| Compound | Symmetry | System | Theory | Result |
|---|---|---|---|---|
| Li2NiSi2 | P-3m1 | - | DFT-r2SCAN | calculated density 2.99 g/cm³; formation energy with respect to competing phases 45 meV atom⁻¹; D(EF) 0.16 per eV per atom |
| YMnSiO₅ | #15 | - | DFT-r2SCAN | max. AM spin splitting 0.30 eV; mean altermagnetic band splitting 0.069 eV; E(lowest non-altermagnetic order) − E(lowest altermagnetic order) 0.3 meV per magnetic atom |
| AlVO₃ | #155 | - | DFT-HSE06 | largest atom-resolved magnetic moment 1.50 μ_B; net magnetization 0.00 T; E(lowest non-FM order) − E(FM) -4 meV per magnetic atom |
| Mn₄Os₂Zn₂C | #123 | - | DFT-r2SCAN | mean atomic volume 13 Å³ per atom |
| CsInZr₆F₂₆ | #156 | - | r2SCAN+rVV10 | bulk modulus 45 GPa |
| LiCaCuGeSe₄ | #82 | (102) facet | DFT-r2SCAN | E_surf 0.4 J/m^2 |
| Re₂Tc₅Os₂Ge | #38 | - | DFT-r2SCAN | computed energy gap 0.0 eV |
| LiBC₂O₆ | #5 | (101̄) facet | DFT-r2SCAN | E_surf 0.6 J/m^2 |
| SiSe₃ | #64 | - | r2SCAN+rVV10 | mean atomic volume 28 Å³ per atom |
| Ag₂MgSnSe₄ | #121 | - | r2SCAN+rVV10 | net spin moment 0.0 μB per atom |
| Ag5Au3Si2 | Pmma | - | DFT-r2SCAN | formation energy per atom 0.0 eV per atom |
| La₂TcO₅ | #14 | - | DFT-HSE06 | computed energy gap 3.1 eV |
| MoTcBr₇ | #13 | - | r2SCAN+rVV10 | calculated density 4.86 g/cm³; formation energy with respect to competing phases 8 meV atom⁻¹; crystal binding energy relative to isolated atoms 3.21 eV per atom |
| CoNi2Cu2 | R-3m | - | DFT-r2SCAN | bulk modulus 197 GPa |
| KMgFe(PO4)2 | P21/c | - | r2SCAN+U | formation energy per atom -2.6 eV per atom |
| SrCrCoPdP₃ | #13 | - | DFT-r2SCAN | formation energy per atom -0.7 eV per atom |